Simulation summary

According to HSE12s, the (110) surface of Ag$_{2}$GeS$_{2}$Se (space group Cmc2$_{1}$, no. 36) (6.0 Å thick film) has a calculated direct band gap of 2.895 eV. At the HISS level, the (100) surface of CdSn4Se5 (space group I4/m) (9.3 Å film) shows a calculated direct band gap of 1.640 eV. According to r2SCAN+rVV10, the (10-11) surface of SrMg2P2O8 (space group P-3) (3.9 Å film) has a calculated direct band gap of 4.696 eV. According to MS2, a two-dimensional (2D) nanosheet of HfSSe (space group P2$_{1}$/m, no. 11) (1-layer) has a calculated direct band gap of 0.973 eV. At the HSEsol level, the (010) surface of HgZn2Te3 (space group Cc) (13.2 Å film) shows a calculated direct band gap of 1.778 eV. At the MS-PBEl level, the (110) surface of FrInO2 (space group I-42d) (15.7 Å film) shows a calculated direct band gap of 1.776 eV. At the HSE06 level, the (100) surface of Al$_{2}$CaSe$_{4}$ (space group I422, no. 97) (11.2 Å thick film) shows a calculated direct band gap of 3.655 eV. At the HSE06 level, the (10$\bar{1}$0) surface of Ba$_{3}$Na$_{3}$AsSb$_{2}$ (space group P$\bar{6}$2m, no. 189) (21.6 Å thick film) shows a calculated direct band gap of 1.009 eV. According to HSE06, Be2Zn3SSe4 (space group Cm) has a calculated direct band gap of 3.236 eV. According to HSEsol, the (10$\bar{1}$0) surface of HfGa$_{2}$CdO$_{6}$ (space group P$\bar{3}$m1, no. 164) (5.9 Å thick film) has a calculated direct band gap of 3.063 eV. At the HSE06 level, CsSrBi (space group P4/nmm) shows a calculated direct band gap of 1.399 eV. According to HSE06, Ba2MgBi2 (space group Cmc21) has a calculated direct band gap of 0.913 eV. At the HSE12s+SOC level, the (010) surface of AlGaSSe$_{2}$ (space group Cc, no. 9) (17.2 Å thick film) shows a calculated direct band gap of 3.009 eV. According to LDA, the (110) surface of chalcopyrite CuBSe2 (space group I-42d) (9.3 Å film) has a calculated direct band gap of 1.229 eV. According to PBEsol, the (010) surface of SnPb$_{3}$SSe$_{3}$ (space group Cm, no. 8) (6.4 Å thick film) has a calculated direct band gap of 0.512 eV. According to HSE12s, a sheet of PdSnS4 (space group P2/m) (1 layer) has a calculated direct band gap of 1.863 eV.